Simulation summary

Within r²SCAN+rVV10, bis(cyclopentadienyl)ruthenium adsorbed on clean (110) surface of NiAl (in-plane cell area 0.92 nm²) is found to have a nearest-neighbour distance from the molecule's H to surface Ni of 2.72 Å and a net Bader charge on the adsorbed molecule of -0.04 e.